Simulation summary

A film, in (111) orientation, of ceria (about 9 Å thick) was studied in hybrid DFT (HSE06), where its calculated band-gap energy equals 3.57 eV.
Within DFT (r2SCAN), the (001) facet of Al<sub>2</sub>CuPd<sub>6</sub> (Fmmm) (6.1 Å film) is found to have a calculated band-gap energy of 0.00 eV.
Within optB88-vdW, Ga4PAs2Bi (P-4m2) is found to have a calculated band-gap energy of 0.00 eV.
The (11-20) facet of BiLa<sub>2</sub>Te (R-3m) (4.6 Å film) was studied in hybrid DFT (HSE06), where its calculated band-gap energy equals 0.00 eV.
Within HISS, the (10-11) facet of Ni<sub>3</sub>Sn<sub>2</sub> (R-3m) (8.8 Å film) is found to have a calculated band-gap energy of 0.00 eV.
Within r²SCAN+D3(BJ)-ATM, an ultrathin sheet of Se<sub>8</sub>SnTaZr<sub>2</sub> (Pm) (2 layers) is found to have a calculated band-gap energy of 0.00 eV.
Within DFT (r2SCAN), the (001) facet of lutetium dodecaboride (Fm-3m) (3.7 Å film) is found to have a calculated band-gap energy of 0.00 eV. Experimentally, bulk LuB12 (Fm-3m) has a band gap of 0 eV (a metal, no gap).
Within DFT-PBEsol, the (10-10) facet of AlCoTi (P6<sub>3</sub>/mmc) (7.2 Å film) is found to have a calculated band-gap energy of 0.00 eV.
Within PBEsol+DMFT, Ni<sub>3</sub>Pt<sub>2</sub> (Pm) is found to have a calculated band-gap energy of 0.00 eV.
Within SCAN, LiAgAl2Sn2Se8 (Imm2) is found to have a calculated band-gap energy of 0.37 eV.
The (110) facet of La<sub>3</sub>Ni<sub>4</sub>Si<sub>2</sub> (C2/m) (14.9 Å film) was studied in DFT (LDA), where its calculated band-gap energy equals 0.00 eV.
Zr4Co4AlGa (C2/m) was studied in BEEF-vdW, where its calculated band-gap energy equals 0.00 eV.
Within DFT (r2SCAN), the (110) facet of ordered NbW<sub>0.5</sub>Mo<sub>0.5</sub> (Fm-3m) (6.8 Å film) is found to have a calculated band-gap energy of 0.00 eV.
Within DFT-PBEsol, thallium metaphosphate (P2<sub>1</sub>/c) is found to have a calculated band-gap energy of 3.76 eV.
The (110) facet of CuMg<sub>3</sub>Sc<sub>4</sub> (P4/mmm) (9.2 Å film) was studied in hybrid DFT (HSE06), where its calculated band-gap energy equals 0.00 eV.
The (100) facet of As<sub>5</sub>Ga<sub>6</sub>P (C2) (6.0 Å film) was studied in HSE12, where its calculated band-gap energy equals 1.14 eV.
Within hybrid DFT (HSE06), the (110) facet of As<sub>2</sub>Ga<sub>3</sub>P (C222<sub>1</sub>) (15.9 Å film) is found to have a calculated band-gap energy of 1.54 eV.
The (100) facet of ordered Mg<sub>0.4</sub>Cd<sub>0.6</sub>Se<sub>0.4</sub>Te<sub>0.6</sub> (Imm2) (4.5 Å film) was studied in HISS, where its calculated band-gap energy equals 3.04 eV.
Cl<sub>6</sub>KMgSb (P312) was studied in DFT (r2SCAN), where its calculated band-gap energy equals 3.74 eV.
The (101) surface of Rh5Zn4Si (P4/mmm) (5.8 Å film) was studied in hybrid DFT (HSE06), where its calculated band-gap energy equals 0.00 eV.
Within hybrid DFT (HSE06), BaCdCu<sub>4</sub>O<sub>6</sub> (C2/m) is found to have a calculated band-gap energy of 0.00 eV.
Within DFT (r2SCAN), GeHf<sub>2</sub>Sn<sub>2</sub>Zr<sub>4</sub> (Amm2) is found to have a calculated band-gap energy of 0.00 eV.
The (100) facet of CoNb<sub>4</sub>Ru<sub>5</sub> (C2/m) (13.3 Å film) was studied in DFT-PBEsol, where its calculated band-gap energy equals 0.00 eV.
PbAtI (Cm) was studied in hybrid DFT (HSE06), where its calculated band-gap energy equals 2.52 eV.